optPBE-vdW run on RuIr2Co (P4/mmm), (110) surface, 7.5 Å film (remark: doubtful: it includes the strain energy of another functional's geometry) finished: E_surf = 2.94 J/m²
HSE06 run on Pt6Ni5P (Immm), (001) facet, slab thickness = 5.7 Å (remark: doubtful: it includes the strain energy of another functional's geometry) finished: E_surf = 1.93 J/m²